anatase TiO2, at 10 gigapascals by DFT-LDA (remark: doubtful: it includes the strain energy of another functional's geometry) -> enthalpy relative to the P21/c phase 105.7 meV per atom